DFT results

AgIn (C2/m), (100) surface, t_film = 7.3 Å by GGA-PBE -> surface energy γ 0.46 J/m2
Zr₂CS MAX phase, (112̄0) surface, t_film = 3.4 Å by r2SCAN+rVV10 (remark: doubtful: it includes the strain energy of another functional's geometry) -> surface energy γ 2.06 J/m2
rock-salt ZnO (Fm-3m), (001) surface, 12.8 Å film by PET-OMat-S (machine-learned potential) -> surface energy γ 0.56 J/m2
double perovskite Ba₂ZnMoO₆, (110) surface, t_film = 11.6 Å by GGA-PBE -> surface energy γ 0.69 J/m2
C54 TiSi₂, (001) surface, t_film = 6.4 Å by GGA-PBE -> surface energy γ 1.92 J/m2
Zn2NCl (Pna21), (100) surface, 9.1 Å film by PBE+D3 (remark: doubtful: it includes the strain energy of another functional's geometry) -> surface energy γ 0.84 J/m2
InN, (112̄0) surface, t_film = 5.3 Å by GGA-PBEsol -> surface energy γ 1.50 J/m2
GaAl (R-3m), (10-10) surface, 10.0 Å film by PET-OMat-S (machine-learned potential) -> surface energy γ 0.58 J/m2
CaAgCoAs₂ (I4̄m2), (100) surface, t_film = 4.1 Å by PW91 (remark: doubtful: it includes the strain energy of another functional's geometry) -> surface energy γ 0.46 J/m2
GeSi₂N₄ (P2₁/m), (010) surface, t_film = 7.5 Å by GGA-PBE -> surface energy γ 2.39 J/m2
MgZnO₂ (I4₁/amd), (001) surface, t_film = 8.6 Å by SevenNet-0 (machine-learned potential) -> surface energy γ 0.69 J/m2
Zn₆SeTe₅ (C2), (100) surface, t_film = 19.1 Å by SevenNet-0+D3(BJ) (machine-learned potential) -> surface energy γ 0.42 J/m2